First-principles data

Compound & Space group & System & Functional & Result & experiment \\
\hline
TiMoC & P3m1 & - & SevenNet-0 (machine-learned potential) & G_H 91.13 GPa; Young's modulus (Voigt–Reuss–Hill average) 237.7 GPa; stiffness matrix element C11 330.9 GPa; stiffness matrix element C12 118.7 GPa; stiffness matrix element C13 141.2 GPa; stiffness matrix element C33 363.4 GPa & - \\
Bh-ordered CoPt & - & - & EAM (force field) & G_H 59.61 GPa; Young's modulus (Voigt–Reuss–Hill average) 165.2 GPa; stiffness matrix element C11 336.4 GPa; stiffness matrix element C12 225.5 GPa; stiffness matrix element C13 187.7 GPa; stiffness matrix element C33 311.5 GPa & CoPt (phase not stated): Young's modulus 196.13 GPa (tempered after quenching, partly ordered) \\
Li3Hg & Pm-3m & in the unit cell of Ag3Hg & MACE-MPA-0 (machine-learned potential) & G_H 10.34 GPa; Young's modulus (Voigt–Reuss–Hill average) 26.21 GPa; stiffness matrix element C11 25.03 GPa; stiffness matrix element C12 15.64 GPa; stiffness matrix element C44 17.40 GPa; Poisson's ratio (Voigt–Reuss–Hill average) 0.267 & - \\
TiMoAl6 & C2/m & - & PET-OMat-S (machine-learned potential) & G_H 88.73 GPa; Young's modulus (Voigt–Reuss–Hill average) 213.8 GPa; Poisson's ratio (Voigt–Reuss–Hill average) 0.205; polycrystalline longitudinal sound velocity 7.621 km s⁻¹; transverse elastic wave velocity in the polycrystal 4.643 km s⁻¹; elastic Debye temperature θ_D 613.5 K & - \\
In3P2As & Pmm2 & - & PET-OMat-S+D3(BJ) (machine-learned potential) & G_H 28.50 GPa; Young's modulus (Voigt–Reuss–Hill average) 73.92 GPa; Poisson's ratio (Voigt–Reuss–Hill average) 0.297; calculated Vickers hardness (empirical relation) 4.303 GPa; polycrystalline longitudinal sound velocity 4.434 km s⁻¹; transverse elastic wave velocity in the polycrystal 2.383 km s⁻¹ & - \\
Hf2TiCN2 & I4mm & - & MACE-MPA-0 (machine-learned potential) & G_H 176.1 GPa; Young's modulus (Voigt–Reuss–Hill average) 437.0 GPa; stiffness matrix element C11 518.4 GPa; stiffness matrix element C12 175.3 GPa; stiffness matrix element C13 152.1 GPa; stiffness matrix element C33 534.0 GPa & - \\
hexagonal-diamond Ge & P63/mmc & - & GGA-PBE & G_H 42.40 GPa; Young's modulus (Voigt–Reuss–Hill average) 102.1 GPa; Poisson's ratio (Voigt–Reuss–Hill average) 0.204; calculated Vickers hardness (empirical relation) 6.403 GPa; polycrystalline longitudinal sound velocity 4.782 km s⁻¹; transverse elastic wave velocity in the polycrystal 2.916 km s⁻¹ & Ge (Fd-3m): shear modulus 54.8 GPa, Young's modulus 131.7 GPa (298 K), Poisson's ratio 0.28, microindentation hardness 800 kgf/mm² (single crystal), longitudinal speed of sound 5400 m/s (low frequency), transverse speed of sound 3.1 km/s (293 K) \\
Co4Ag3Al7 & P3m1 & - & SevenNet-l3i5 (machine-learned potential) & G_H 33.60 GPa; Young's modulus (Voigt–Reuss–Hill average) 92.41 GPa; stiffness matrix element C11 159.3 GPa; stiffness matrix element C12 99.99 GPa; stiffness matrix element C13 97.49 GPa; stiffness matrix element C33 209.8 GPa & - \\
VHfCN & R3m & - & SevenNet-l3i5 (machine-learned potential) & G_H 149.4 GPa; Young's modulus (Voigt–Reuss–Hill average) 386.0 GPa; stiffness matrix element C11 502.9 GPa; stiffness matrix element C12 230.5 GPa; stiffness matrix element C13 202.7 GPa; stiffness matrix element C33 503.9 GPa & - \\
Co3Pt3Al2 & Fmmm & - & MACE-MPA-0 (machine-learned potential) & G_H 85.74 GPa; Young's modulus (Voigt–Reuss–Hill average) 226.1 GPa & - \\
Cu4VO4 & I-4 & - & PET-OMat-S (machine-learned potential) & G_H 23.56 GPa; Young's modulus (Voigt–Reuss–Hill average) 65.80 GPa; stiffness matrix element C11 153.9 GPa; stiffness matrix element C12 80.65 GPa; stiffness matrix element C13 101.9 GPa; stiffness matrix element C33 102.5 GPa & - \\
Mg4Ga2O7 & P63/mmc & - & SevenNet-l3i5 (machine-learned potential) & G_H 47.76 GPa; Young's modulus (Voigt–Reuss–Hill average) 128.2 GPa; stiffness matrix element C11 201.1 GPa; stiffness matrix element C12 128.7 GPa; stiffness matrix element C13 83.22 GPa; stiffness matrix element C33 227.8 GPa & - \\